First-principles data

r²SCAN+D3(BJ) predicts that NbZnI4 [C2/m] has an electronic DOS in a window of about ±0.2 eV centered on the Fermi energy of 0.746 states/eV per atom.
DFT (LDA) predicts that CdI2-type vanadium ditelluride (-3% biaxial strain parallel to (0001)) has an electronic DOS in a window of about ±0.2 eV centered on the Fermi energy of 0.914 states/eV per atom, an average band velocity magnitude at EF of 2.971 10⁵ m/s, a largest local magnetic moment (spin contribution) of 0.000 μ_B, an elastic strain energy of 17.69 meV atom⁻¹ and an average in-plane stress (σxx + σyy)/2 (tensile > 0) of -3.487 GPa.
BEEF-vdW gives Ni2CuAl4 [R3m] an electronic DOS in a window of about ±0.2 eV centered on the Fermi energy of 0.456 states/eV per atom.
DFT (PBEsol) predicts that V3Cu [Cmmm] has an electronic DOS in a window of about ±0.2 eV centered on the Fermi energy of 0.915 states/eV per atom, an average band velocity magnitude at EF of 3.216 10⁵ m/s, an isotropic shear modulus μ (Hill approximation) of 57.55 GPa, a Hill-averaged Young's modulus of 156.7 GPa, a ν_VRH of 0.361 and a polycrystalline P-wave velocity of 6.077 km s⁻¹.
r²SCAN-L predicts that Ca2FePbO6 [I4/m] (remark: not the ground state) has an electronic DOS in a window of about ±0.2 eV centered on the Fermi energy of 0.198 states/eV per atom, a spin polarization P close to the Fermi level of -71.46 % and a largest local magnetic moment (spin contribution) of 1.846 μ_B.
AM05 predicts that ScPtCu2 [P4/mmm] has an electronic DOS in a window of about ±0.2 eV centered on the Fermi energy of 0.631 states/eV per atom and an average band velocity magnitude at EF of 4.287 10⁵ m/s.
DFT (PBEsol) predicts that NiAgCu6 [P2/m] (at 7.5 GPa) has an electronic DOS in a window of about ±0.2 eV centered on the Fermi energy of 0.354 states/eV per atom.
AM05 gives Zr4TiMg5 [P4/mmm] (+2% biaxial strain in the (001) plane) an electronic DOS in a window of about ±0.2 eV centered on the Fermi energy of 0.718 states/eV per atom.
rev-vdW-DF2 gives Hf2ZrSe4Te2 [Cm] (at 6 GPa) an electronic DOS in a window of about ±0.2 eV centered on the Fermi energy of 0.253 states/eV per atom.
DFT (LDA) predicts that V4AuAlB2 [P-6m2] (cell parameters taken from V4AuAlC2) has an electronic DOS in a window of about ±0.2 eV centered on the Fermi energy of 0.444 states/eV per atom.
DFT (r2SCAN) predicts that MnFeHfSn2 [I-4m2] has an electronic DOS in a window of about ±0.2 eV centered on the Fermi energy of 0.406 states/eV per atom, a spin polarization P close to the Fermi level of -15.97 %, an isotropic shear modulus μ (Hill approximation) of 26.13 GPa, a Hill-averaged Young's modulus of 72.21 GPa, an elastic constant C11 of 115.8 GPa and an elastic constant C12 of 108.4 GPa.
DFT (r2SCAN) gives CoPtFe5 [R3m] an electronic DOS in a window of about ±0.2 eV centered on the Fermi energy of 0.689 states/eV per atom, a spin polarization P close to the Fermi level of -58.76 % and a largest local magnetic moment (spin contribution) of 3.082 μ_B.